Simulation summary

Calculations on the Hf_Ti defect in Ti2NbSn [P4/mmm, tetragonal] (1/16 substitution) with HSE06 yield a DOS within ~0.4 eV of EF of 0.670 states/eV per atom.
Calculations on the (11-20) surface of SrCaNiZn [R3m] (8.3 Å film) with PBEsol yield a calculated Eg of 0.00 eV.